{"compound": "gaseous AlPhCl", "system": "name: chloro(phenyl)aluminium", "method": "r2SCAN-D4//ωB97X-D3(BJ)", "remark": "not checked against measurements", "ionisation energy (vertical) [eV]": 7.73, "adiabatic ionization energy (AIE) [eV]": 6.90, "E(neutral) − E(anion) with both at the neutral equilibrium geometry [eV]": 1.12, "adiabatic electron affinity EA_ad [eV]": 1.57, "anion vertical electron detachment energy (VEDE) [eV]": 1.96}
{"compound": "gaseous MoH", "system": "name: molybdenum monohydride", "method": "r2SCAN-D4//ωB97X-D3(BJ)", "remark": "not checked against measurements", "ionisation energy (vertical) [eV]": 7.92, "adiabatic ionization energy (AIE) [eV]": 7.92, "E(neutral) − E(anion) with both at the neutral equilibrium geometry [eV]": 0.35}
{"compound": "gaseous GaCl2(NH3)", "system": "name: amminedichlorogallium", "method": "CCSD(T)//ωB97X-D3(BJ)", "remark": "not checked against measurements", "ionisation energy (vertical) [eV]": 7.98, "adiabatic ionization energy (AIE) [eV]": 6.62, "E(neutral) − E(anion) with both at the neutral equilibrium geometry [eV]": 1.45, "adiabatic electron affinity (optimised anion fragmented but still loosely held together) [eV]": 2.42, "vertical detachment energy of the anion (weakly bound fragments) [eV]": 4.01}
{"compound": "gaseous PhSH", "system": "name: benzenethiol", "method": "B2GP-PLYP-D3(BJ)//ωB97X-D3(BJ)", "ionisation energy (vertical) [eV]": 8.32, "adiabatic ionization energy (AIE) [eV]": 8.22}
{"compound": "gaseous InCl3(OH2)", "system": "name: aquatrichloroindium", "method": "PBE0-D3(BJ)//ωB97X-D3(BJ)", "remark": "not checked against measurements", "ionisation energy (vertical) [eV]": 10.87, "adiabatic ionization energy (AIE) [eV]": 10.14, "E(neutral) − E(anion) with both at the neutral equilibrium geometry [eV]": 0.67, "adiabatic electron affinity (optimised anion fragmented but still loosely held together) [eV]": 2.08, "vertical detachment energy of the anion (weakly bound fragments) [eV]": 3.83}
{"compound": "gaseous GaCl(NH2)", "system": "name: amidochlorogallium", "method": "r2SCAN-D4//ωB97X-D3(BJ)", "remark": "not checked against measurements", "ionisation energy (vertical) [eV]": 8.83, "adiabatic ionization energy (AIE) [eV]": 7.58, "E(neutral) − E(anion) with both at the neutral equilibrium geometry [eV]": 1.60, "adiabatic electron affinity EA_ad [eV]": 2.18, "anion vertical electron detachment energy (VEDE) [eV]": 2.74}
{"compound": "gaseous HfCl3Br", "system": "name: bromotrichlorohafnium", "method": "B2GP-PLYP-D3(BJ)//ωB97X-D3(BJ)", "remark": "not checked against measurements", "ionisation energy (vertical) [eV]": 11.28, "adiabatic ionization energy (AIE) [eV]": 10.90, "E(neutral) − E(anion) with both at the neutral equilibrium geometry [eV]": 0.49, "adiabatic electron affinity EA_ad [eV]": 1.11, "anion vertical electron detachment energy (VEDE) [eV]": 2.20}
{"compound": "gaseous SnH3(NHMe)", "system": "name: trihydrido(methylamido)tin", "method": "PBE0-D3(BJ)//ωB97X-D3(BJ)", "remark": "not checked against measurements", "ionisation energy (vertical) [eV]": 8.53, "adiabatic ionization energy (AIE) [eV]": 7.83}
{"compound": "gaseous GeH(OH)3", "system": "name: trihydroxygermane", "method": "ωB97M-V//ωB97X-D3(BJ)", "remark": "not checked against measurements", "ionisation energy (vertical) [eV]": 11.57, "adiabatic ionization energy (AIE) [eV]": 10.70}
{"compound": "gaseous GaH2(OiPr)", "system": "name: dihydrido(isopropoxo)gallium", "method": "ωB97M-V//ωB97X-D3(BJ)", "remark": "not checked against measurements", "ionisation energy (vertical) [eV]": 9.87, "adiabatic ionization energy (AIE) [eV]": 9.08, "adiabatic electron affinity EA_ad [eV]": 0.25, "anion vertical electron detachment energy (VEDE) [eV]": 1.12}
{"compound": "gaseous AlH(OH)", "system": "name: hydrido(hydroxo)aluminium", "method": "r2SCAN-D4//ωB97X-D3(BJ)", "remark": "not checked against measurements", "ionisation energy (vertical) [eV]": 8.03, "adiabatic ionization energy (AIE) [eV]": 7.25, "E(neutral) − E(anion) with both at the neutral equilibrium geometry [eV]": 0.63, "adiabatic electron affinity EA_ad [eV]": 0.89, "anion vertical electron detachment energy (VEDE) [eV]": 1.26}
{"compound": "gaseous Se(NCO)2", "system": "name: bis(isocyanato)selenium", "method": "CCSD(T)//ωB97X-D3(BJ)", "remark": "not checked against measurements", "ionisation energy (vertical) [eV]": 9.26, "adiabatic ionization energy (AIE) [eV]": 8.85, "adiabatic electron affinity EA_ad [eV]": 2.25, "anion vertical electron detachment energy (VEDE) [eV]": 3.99}
{"compound": "gaseous GaMe2(OH2)", "system": "name: aquadimethylgallium", "method": "CCSD(T)//ωB97X-D3(BJ)", "remark": "not checked against measurements", "ionisation energy (vertical) [eV]": 6.35, "adiabatic ionization energy (AIE) [eV]": 5.07, "E(neutral) − E(anion) with both at the neutral equilibrium geometry [eV]": 0.41, "adiabatic electron affinity (optimised anion fragmented but still loosely held together) [eV]": 1.19, "vertical detachment energy of the anion (weakly bound fragments) [eV]": 1.77}
{"compound": "gaseous RuClBr3", "system": "name: tribromochlororuthenium", "method": "B2GP-PLYP-D3(BJ)//ωB97X-D3(BJ)", "remark": "not checked against measurements", "ionisation energy (vertical) [eV]": 8.80, "adiabatic ionization energy (AIE) [eV]": 8.81}
{"compound": "gaseous SiMe3(nBu)", "system": "name: butyltrimethylsilane", "method": "ωB97M-V//ωB97X-D3(BJ)", "remark": "not checked against measurements", "ionisation energy (vertical) [eV]": 9.74, "adiabatic ionization energy (AIE) [eV]": 8.73}
{"compound": "gaseous HfOCl", "system": "name: chlorooxohafnium", "method": "B2GP-PLYP-D3(BJ)//ωB97X-D3(BJ)", "remark": "not checked against measurements", "ionisation energy (vertical) [eV]": 7.74, "adiabatic ionization energy (AIE) [eV]": 7.66, "E(neutral) − E(anion) with both at the neutral equilibrium geometry [eV]": 1.83, "adiabatic electron affinity EA_ad [eV]": 1.90, "anion vertical electron detachment energy (VEDE) [eV]": 1.98}